First-principles data

the aqueous cleavage of the Si-Si bond of SiH2F-SiH3 (a cluster model of silicon) by OH⁻ with N(CH3)4⁺, 3 further explicit waters, etchant at 1 mol/L, its parts already together, associative path by LC-ωPBE-D3(BJ)/SMD//B3LYP-D4 (remark: this method missed its lab check; rough, as its top isn't a saddle) => Gibbs free energy of activation ΔG‡ at 25 °C for the greatest climb from the reactants or any previously reached minimum 41.0 kJ mol⁻¹, decadic logarithm of the Eyring–Polanyi rate per bond in s⁻¹ at 25 °C with the pre-formed etchant complex at 1 mol dm⁻³ 5.6
Si₃N₄ (amorphous, surface NH₂: 4.3 nm⁻², surface NH: 4.3 nm⁻²), etch step (*N)SiF3 + HF(g) → *NH + SiF4(g) (HF breaking the last Si-N back bond; once the site has reacted with 2 HF), at the Si that starts bonded to F at 1.58, F at 1.58, F at 1.58 and N at 1.67 Å, whose 1.67 Å bond breaks, 1.16 nm² cell by transition-state theory on RPBE//r2SCAN+rVV10 (remark: r2SCAN+rVV10 missed its lab check on barriers; a higher saddle may lie on the way; its edge-sharing tetrahedra may be unusually reactive; one patch of a glass that a learned potential made; one site of one small amorphous model; the surface is metastable, as it has a lower form) => log10 of the rate of passage through the TS in s⁻¹ per free site from the gas-phase reactant at 1 Torr and 250 °C -6.4, log10 of the rate of passage through the TS in s⁻¹ per free site from the gas-phase reactant at 1 Torr and 600 °C -2.9, base-10 logarithm of the first-order rate constant in s⁻¹ for reaction of the adsorbed reactant at 25 °C -10.6, base-10 logarithm of the first-order rate constant in s⁻¹ for reaction of the adsorbed reactant at 250 °C -0.6, base-10 logarithm of the first-order rate constant in s⁻¹ for reaction of the adsorbed reactant at 600 °C 4.7
substitutional Ir at the Ti site 0.2 Å below the Si/Ti-terminated Ti₅Si₃(0001) surface by rev-vdW-DF2 => z(Ir) − z(top atoms of clean surface) -0.46 angstrom, Ir offset from the lattice site 0.30 angstrom, Ir–Si NN distance 2.44 angstrom, Ir–Ti NN distance 2.79 angstrom, net charge on iridium (Bader partitioning) -1.53 e, largest atomic displacement in the host lattice 0.18 angstrom
Ni2Al3 (P-3m1), Ga migration by the vacancy mechanism, on Al's site, paired with a vacancy of Al by PBEsol on r2SCAN geometries (remark: not checked against measurements; an upper bound; activation energies built on it missed their lab check) => barrier to migration parallel to the (001) plane 0.63 eV, upper bound on the barrier to 3D long-range migration, Em 1.00 eV, energy of the highest solute–vacancy exchange transition state above the lowest-energy solute–vacancy pair 0.47 eV
amorphous In2O3, O atom (bonded to 4 In; 2.82 Å from the defect) at interstitial H (charge -1; as a hydroxyl; nearest metals In at 2.5 Å, In at 2.6 Å, In at 2.6 Å, In at 2.7 Å and In at 3.0 Å) by HSE06 on r2SCAN geometries (remark: such values missed their lab check; a learned potential made the glass; it may ionize in a larger cell; metals trap two of the electrons, and in HSE06 such forms are almost never as stable as charge +1; includes a lasting rearrangement of the glass) => ¹⁷O QCC (C_Q) 3.05 MHz
a-HfO₂ with OH coverage of 6.7 nm⁻², C atom (in C4H13HfN2O; bonded to 3 H and N; one of 4 alike) of the adsorbed product of the step O-Hf(NMe2)3* + H2O → O-Hf(NMe2)2(OH)* + HNMe2 (earlier: Hf(NMe2)4 binds at O-H and loses NMe2 as HNMe2), coverage 0.84 per nm² by r2SCAN ΔSCF on r2SCAN+rVV10 geometries (remark: not checked against measurements; one small patch, and a learned potential made the glass; the product may have lower forms) => C 1s core-level shift (CLS) vs. C bonded to 3 H and N in gas-phase TDMAH, averaged over 8 such atoms -0.91 eV, initial-state C 1s chemical shift relative to C bonded to 3 H and N in gaseous Hf(NMe2)4, averaged over 8 such sites 0.12 eV, C 1s core-level shift, final-state (screening) term, referenced to the average over 8 C bound to 3 H and N in gaseous TDMAH -1.03 eV
SiO₂(101) (α-cristobalite, 4.9 single silanols/nm²), band of the Hf-O stretch of OH bonded to Hf (mixed with the bend of OH bonded to Hf; the 3rd highest in wavenumber of 3 such; 2 modes per cell) at the reacting site before the step Hf-O-H* + InMe3 → Hf-O-InMe2* + CH4 (earlier: HfCl4 binds at O-H and loses Cl as HCl, then H2O replaces the grafted group's Cl with OH, releasing HCl (three times)), 1.6 nm² cell by DFT-PBEsol => average length of the stretching bonds 2.028 angstrom
V_O + H near the interface of a-ZrO₂ on a-SiO₂, 0.3 Å into the amorphous ZrO2 from interface 1 by DFT-r2SCAN (remark: one site in one model; includes a wider rearrangement of the stack; its depth differs with its charge; not checked against measurements) => H binding energy relative to interstitial H 4.0 Å into a-SiO₂, positive if bound, EF at the CBM of a-ZrO₂ 1.26 eV
aqueous conversion of [Ce(H3SiO4)(OH)(H2O)6]²⁺ (square antiprismatic, singlet, ligand bound by 1 O, protonated at O ×3) to [Ce(H3SiO4)(OH)(H2O)5]²⁺ (capped trigonal prismatic, singlet, ligand bound by 1 O, protonated at O ×3), balanced by liquid water; ligand, in any protonation state: silicate by LC-ωPBE-D3(BJ)/SMD//B3LYP-D4 with no outer waters (remark: not checked against measurements) => standard free energy change ΔG° at 25 °C -4.3 kJ mol⁻¹
(0001) surface of GaN with three quarters of the outermost gallium atoms bonded to NH₂ and the remainder to NH₃, band of the Ga-N stretch of NH2 bonded to Ga (mixed with the torsion of NH2 bonded to Ga; 11 modes per cell), 1.0 nm² cell by rev-vdW-DF2 (remark: the slab has an unscreened polarization field) => ω_harm (intensity-weighted mean) 533 cm⁻¹
HCOOH* to HCO* + OH* conversion on an acac-precovered Ir(111) surface (3.1 acac per nm²), 1.61 nm² cell, acac: acetylacetonate by harmonic transition-state theory on rev-vdW-DF2 (remark: this method missed its lab check on clean surfaces' barriers; the layer has a lower arrangement that the search missed; counts from the reactant's rearranged layer; the top may be too high, as its layer is in a higher form than the reactant's; the search may have missed a lower arrangement of the layer; any barrier to entering the layer is left out) => log10(reaction probability per collision from the gas) at 300 °C, site blocking by the layer ignored -7.3
gas-phase reaction of Pt(CH₃)₂(CO) with SiH₂Cl₂ giving the oxidative-addition product Pt(SiH₂Cl)(CH₃)₂Cl(CO) by ωB97X-D3(BJ) => Pt Hirshfeld charge (product) 0.38 e
zinc blende SiGe, chromium interstitial, an ordered alloy, charge +1, spin 5/2, about Td symmetry, nucleus: Si with 4 Ge at 2.40 Å, 6.07 Å from the atom with the most spin, mean of 12 alike by DFT-HSE06 (remark: the isotropic part lacks core polarization) => ²⁹Si HFC Axx (principal value of smallest magnitude) -0.82 MHz, intermediate-magnitude principal value of the ²⁹Si hyperfine tensor -0.86 MHz, largest-magnitude principal value of the ²⁹Si hyperfine tensor -1.21 MHz
Ge/Pd(100) (single adatom) by DFT-PBEsol (remark: not checked against measurements) => Eb of the adatom relative to the free atom (negative = bound) -6.420 eV
As at the coincidence interface of Mo(001) with TiN(001), substituting for Mo 1.8 Å from the interface plane, one solute atom per 0.79 nm², matched at 8:9 surface cells, rotated by 45°, TiN strained by -0.7% and -0.7% by DFT-r2SCAN (remark: not checked against measurements; an idealized interface, with no sites tried inside the TiN) => energy of the segregated solute minus that of the solute on a substitutional site in bulk Mo -2.22 eV
hafnium nitride (Fm-3m), osmium substitutional on nitrogen, rich limits set by the pure elements or spontaneous vacancies, ignoring other compounds by RPBE on r2SCAN geometries (remark: not checked against measurements) => defect formation energy of dissolved Os, Hf-rich chemical potentials, bulk Os reference 4.92 eV, defect formation energy of dissolved Os, N-rich chemical potentials, bulk Os reference 5.69 eV
amorphous In-Zn oxide (In:Zn = 1:5), O atom (neighbours Zn at 1.89 Å (which has 3 O), Zn at 1.95 Å (4 O), Zn at 1.98 Å (4 O), Zn at 2.03 Å (4 O); 3.03 Å from the defect) at an O vacancy with one H 2.6 Å away (charge +1; as H on metal; the missing O was bonded to 1 In and 3 Zn; the metals nearest to the vacant site are Zn at 2.4 Å, Zn at 2.6 Å, Zn at 2.7 Å, In at 2.9 Å and Zn at 3.1 Å) by LAK ΔSCF on r2SCAN geometries (remark: not checked against measurements; a learned potential made the glass; includes a lasting rearrangement of the glass; without the cell's charged background, about 0.2 eV higher per unit of positive charge) => ΔEB(O 1s) with respect to the pristine-film O average 0.56 eV
MgZnO₂ (Pmc21) with 6.25% of the Zn sites occupied by Ga (1.3×10²¹ cm⁻³), ordered alloy, periodic array of neutral dopants, at the undoped r2SCAN lattice, no spin-orbit coupling by TASK on r2SCAN geometries (remark: the same calculation in HSE06 missed its lab check) => computed Δ(EC − EV) on doping for the host-like band edges -0.147 eV
Al₇BN₈ (Cm), argon interstitial, an ordered alloy by DFT-HSE06 (remark: the carriers may be the host's own; a lower state may be missing; the guest may have taken a host atom's site; a charge may not be stable; the host's gap may be too narrow; this method missed its lab check) => (+4/+3) level relative to the valence band maximum 0.02 eV, (+4/+3) level's depth below the conduction band minimum 5.02 eV
homogeneous gas-phase protolytic reaction between GeH₄ and CH₃SH producing GeH₃SCH₃ and H₂ by r2SCAN-D4//ωB97X-D3(BJ) => ΔH_rxn at 298 K -31.6 kJ mol⁻¹
gaseous SeMe(NiPr2)⁺, doublet, cation of: (diisopropylamido)(methyl)selenium by ωB97X-D3(BJ) (remark: the ion is at best metastable) => zero-point energy 6.395 eV
zinc blende gallium arsenide (F-43m), chromium substitutional on gallium, in its lowest form at each charge by DFT-r2SCAN => trace of the relaxation volume tensor for q = +1, EF at the VBM 0.5 Å3, Ω_rel for q = +1 with EF at the conduction-band minimum 18.2 Å3, dE_f/dε_∥ ((001) biaxial strain, tension positive, charge state +1, EF = E_VBM) -2 meV/%, formation energy change per unit tensile strain under [110] uniaxial stress, q = +1, EF at the valence band maximum -1 meV/%
zirconium nitride (Fm-3m), lanthanum substitutional on zirconium by DFT-r2SCAN (remark: not checked against measurements) => La impurity formation energy, referenced to bulk La and bulk Zr 2.03 eV
Re (P63/mmc), free-standing 1.12 nm thick (0001) film, 5 atomic layers, 300 K, current along [1-100] by RPBE on rescaled r2SCAN geometries (remark: not checked against measurements) => width-normalized ballistic conductance 18.4 G₀/nm, ballistic conductance per unit cross-sectional area 1.27 ×10¹⁵ S/m², per-area ballistic conductance ratio (G/A)/(G/A)_bulk 1.15, fraction of bulk conductivity at the same constant scattering time 1.29
Cd-doped wurtzite ZnO with Cd on 8.33% of cation sites, (0001) film at -3% biaxial strain, one quasi-random Zn44Cd4O48 cell, lowest unconstrained path found for polarization reversal in 48 formula units by r2SCAN+rVV10 => volume per cation site (TS) 23.96 Å3, axial ratio c/a of the saddle-point configuration 1.755, computed band gap (at the transition state) 0.9 eV
diniobium nitride (P-31m), solute Os atoms, rich limits set by the pure elements or spontaneous vacancies, ignoring other compounds by PBEsol on r2SCAN geometries (remark: the same calculation in r2SCAN missed its lab check) => equilibrium activation energy for diffusion by the Nb vacancy mechanism, relative to its most stable site (Nb-rich limit) 5.92 eV, equilibrium activation energy Q for diffusion via Nb vacancies in the N-rich limit, measured from its lowest-energy site 4.31 eV
zirconium interstitial in amorphous Ir₄₅Ta₅₅, relaxed from the largest voids, mean over sites by PBEsol on r2SCAN geometries (remark: the same calculation in r2SCAN missed its lab check; a learned potential made the glass; single hops understate the barrier to diffusion) => single-hop diffusion barrier, easiest hop 1.46 eV
near-interfacial O_i defect in an a-HfO₂/a-In₃GaZn₂O₈ stack, 5.4 Å into the amorphous In3GaZn2O8 from interface 2, bonded to 2 O at charge +2, bonded to 2 In + 1 Zn at charge -2 by DFT-HSE06 (remark: one site in one model; its depth differs with its charge) => net magnetic moment (spin only) in charge state +2 0.00 μ_B, shortest interatomic distance from the O atom to a bonded neighbor, O, charge state +2 1.408 angstrom, net atomic charge on the O atom from IAO population analysis, charge state +2 0.00 e
the reaction CH3CHC* → CH2CHC* + H* on Sc/Si-terminated ScSi(010) (axes c < a < b) by rev-vdW-DF2 => carbon-hydrogen distance in the activated complex (bond being broken) 1.79 angstrom, modulus of the imaginary harmonic frequency of the transition structure on a rigid slab 829 cm⁻¹, Q_ads^TS (Bader, net) -2.23 e, ZPE difference between transition state and initial state -0.15 eV
diamond cubic silicon (Fd-3m), substitutional aluminum impurity paired with a carbon interstitial, net spin 1 μB at charge 0 and 0 μB at charge -1, in a metastable form at charge 0 by DFT-r2SCAN (remark: this method missed its lab check) => (0/-1) level relative to the valence band maximum 0.44 eV, (0/-1) level's depth below the conduction band minimum 0.34 eV
4H-silicon carbide, silicon on the carbon site paired with a fluorine interstitial, on the quasi-cubic site of C, net spin 1 μB at charge +2 and 0 μB at charge +1, in a metastable form at charge +1 by DFT-HSE06 (remark: one charge is never the lowest (negative U)) => ΔQ (+2/+1) 1.81 amu^½ Å, ΔR_max between charge states +2 and +1 0.22 angstrom
diffusion of subsurface P toward the W(110) surface, 1.8 P atoms/nm², from its most stable site 2.15 to 4.3 Å deep to that on the surface by r2SCAN+rVV10 on rescaled rev-vdW-DF2 geometries (remark: not checked against measurements; the saddle leads to a state with a displaced host atom; not the effective barrier, as the route passes a lower minimum that would trap the atom) => saddle-point energy relative to the initial site, ZPE not included 0.16 eV